At the PBEsol on HSE06 geometries level, a zinc divacancy (VZn–VZn) in monoclinic InGaZnO4 in #10 (Ga and Zn ordered in rows, charge -1, spin 1/2, about C1 symmetry, nucleus: Ga with 4 O at 1.83 to 1.88 Å, 3.96 Å from the atom with the most spin) (remark: the isotropic part lacks core polarization) shows an isotropic ⁶⁹Ga hyperfine coupling a of -0.79 MHz and an axial ⁶⁹Ga hyperfine coupling b (A∥ = a + 2b) of 0.46 MHz.